Computed values

Crystal & Space group & System & Theory & Remark & Result \\
\hline
beta-gallium selenide & - & - & r2SCAN+rVV10 with HSE06 band edges & - & p-type Fermi-level pinning energy relative to the valence band maximum -0.62 eV \\
rubidium tetrabromoaurate (RbAuBr$_4$) & P2$_1$/c & bromine-site fluorine, 4e site (0.11, 0.01, 0.38) & r2SCAN+rVV10 with HSE06 band edges & - & zero-phonon line energy E$_{ZPL}$ for capture of an electron by the defect with charge +1 2.02 eV; Franck-Condon shift d$_{FC}$ for capture of an electron by a center of charge +1 0.54 eV; mean phonon energy of the q → q − 1 electron-capture transition with q = +1 13 meV; lower bound to the Huang-Rhys S factor for electron capture at a centre in charge state +1 41.1; classical barrier for electron capture by multiphonon emission at a center of charge +1 1.04 eV; luminescence peak if a centre of charge +1 captures an electron radiatively 1.49 eV \\
Hf1 O5 Te1 & C2/c & (1 1 0) face, outermost layer O, subsurface O and 2 Te, from the bulk band edges & r²SCAN & - & ionization energy 8.33 eV \\
cubic Y2O3 & Ia-3 & (111) surface, ending in 3 O over 3 O and 3 O & r²SCAN & - & position of filled surface states above the valence band edge 0.52 eV; empty surface state depth below E$_C$ 0.51 eV; mean in-plane tensile surface stress 0.8 N/m \\
Ba1 Pt1 Si1 & P2$_1$3 & (1 0 0) face, outermost layer Si, subsurface Ba & r²SCAN & - & outward relaxation of surface Si atoms relative to the slab center -0.10 Å \\
boron nitride (BN) & - & interstitial hydrogen diffusion, hexagonal, q=+1 & HSE & this method missed its lab check & migration energy within the (0 0 1) plane 0.86 eV \\
Co1 P1 Sc1 & Pnma & (1 0 0) face, outermost layer Sc, subsurface Co & r²SCAN & - & sphere-integrated magnetic moment of the topmost cobalt atoms 1.26 μB \\
B2 YIr & - & (1 0 0) face, outermost layer a half-occupied layer of Ir, subsurface Y & r²SCAN & - & mean in-plane tensile surface stress 0.1 N/m \\
tungsten(VI) oxide (WO$_3$) & R-3c & (11-20) face, outermost layer a half-occupied layer of W, subsurface O & r²SCAN & - & outward relaxation of surface W atoms relative to the slab center -0.86 Å \\
cubic ruthenium diselenide & - & (1 0 0) face, outermost layer Se, subsurface Ru & r²SCAN & - & specific surface energy 1.06 J/m2 \\
copper(II) hexafluorotitanate (CuTiF$_6$) & P-1 & (0 0 1) face, outermost layer a half-occupied layer of Cu, subsurface 3 F & r²SCAN & - & mean in-plane tensile surface stress -0.1 N/m \\
ZnSiAsP & Cc & Si vacancy, in the growth that favours it most & r2SCAN with HSE06 band edges & further charges may be stable & midgap formation energy 2.31 eV \\